{"compound": "Nb5Ni", "space_group": "Cmmm", "method": "DFT-r2SCAN", "cell length a [Å]": 4.573, "lattice parameter b [Å]": 13.31, "c [Å]": 3.305, "calculated density [g/cm^3]": 8.641, "average nearest-neighbor distance ⟨dNN⟩ [Å]": 2.723, "separation of the closest pair of atoms [Å]": 2.721}
{"compound": "Nb2VNi", "space_group": "Ama2, #40", "method": "DFT-PBEsol", "electronic DOS in a window of about ±0.4 eV centered on the Fermi energy [states/eV per atom]": 1.234, "polycrystalline shear modulus in the Voigt-Reuss-Hill approximation [GPa]": 85.92, "Hill-averaged Young's modulus [GPa]": 225.6, "highest zone-center phonon frequency of the computed cell [cm-1]": 299.1, "energy relative to the composition-weighted average of V3Ni and Nb3Ni in their Pm-3n forms [meV per atom]": 39.30, "Poisson's ratio νH in the Hill approximation": 0.313}